DFT results

compound  symmetry  case  method  remark  result
W2NiB2  Immm, No. 71  r2SCAN structure, axes a < b < c  r2SCAN + spin-orbit coupling  -  a-axis ρ₀λ figure of merit in the constant-mean-free-path approximation 27.2 ×10⁻¹⁶ Ω m²; b-axis ρ₀λ figure of merit in the constant-mean-free-path approximation 28.3 ×10⁻¹⁶ Ω m²; resistivity–mean free path product for transport along c, constant-λ approximation 35.2 ×10⁻¹⁶ Ω m²; ρ_0λ from the directionally averaged conductivity in the constant-mean-free-path approximation 29.8 ×10⁻¹⁶ Ω m²
Na5Sn2  R-3m, No. 166  r2SCAN structure  LAK  -  a-axis ρ₀λ figure of merit in the constant-mean-free-path approximation 30.9 ×10⁻¹⁶ Ω m²; resistivity–mean free path product for transport along c, constant-λ approximation 49.7 ×10⁻¹⁶ Ω m²; ρ_0λ from the directionally averaged conductivity in the constant-mean-free-path approximation 35.4 ×10⁻¹⁶ Ω m²
Pd5AgP  P4/mmm, No. 123  -  r2SCAN + spin-orbit coupling  not checked against measurements  a-axis ρ₀λ figure of merit in the constant-mean-free-path approximation 13.3 ×10⁻¹⁶ Ω m²; resistivity–mean free path product for transport along c, constant-λ approximation 13.1 ×10⁻¹⁶ Ω m²; direction-averaged ρ₀λ product (constant mean free path approximation) 13.2 ×10⁻¹⁶ Ω m²
La3Ni4Ga2  C2/m, No. 12  r2SCAN structure, axes b < c < a  LAK  -  ρ_0λ from the directionally averaged conductivity in the constant-mean-free-path approximation 19.3 ×10⁻¹⁶ Ω m²
SrSnP  P4/nmm, No. 129  r2SCAN structure  DFT-r2SCAN  without dispersion, so weakly bound layers or chains may lie too far apart  a-axis ρ₀λ figure of merit in the constant-mean-free-path approximation 19.7 ×10⁻¹⁶ Ω m²; resistivity–mean free path product for transport along c, constant-λ approximation 85.2 ×10⁻¹⁶ Ω m²; ρ_0λ from the directionally averaged conductivity in the constant-mean-free-path approximation 26.5 ×10⁻¹⁶ Ω m²
LiYCu2P2  P-3m1, No. 164  r2SCAN structure  LAK  -  a-axis ρ₀λ figure of merit in the constant-mean-free-path approximation 105 ×10⁻¹⁶ Ω m²; resistivity–mean free path product for transport along c, constant-λ approximation 96.9 ×10⁻¹⁶ Ω m²; ρ_0λ from the directionally averaged conductivity in the constant-mean-free-path approximation 102 ×10⁻¹⁶ Ω m²
YNi2Ge2  I4/mmm  -  DFT-r2SCAN  not checked against measurements  a-axis ρ₀λ figure of merit in the constant-mean-free-path approximation 12.4 ×10⁻¹⁶ Ω m²; resistivity–mean free path product for transport along c, constant-λ approximation 9.43 ×10⁻¹⁶ Ω m²; direction-averaged ρ₀λ product (constant mean free path approximation) 11.2 ×10⁻¹⁶ Ω m²
melonite (nickel ditelluride)  -  r2SCAN structure  LAK  without dispersion, so weakly bound layers or chains may lie too far apart  a-axis ρ₀λ figure of merit in the constant-mean-free-path approximation 15.9 ×10⁻¹⁶ Ω m²; resistivity–mean free path product for transport along c, constant-λ approximation 15.2 ×10⁻¹⁶ Ω m²; ρ_0λ from the directionally averaged conductivity in the constant-mean-free-path approximation 15.6 ×10⁻¹⁶ Ω m²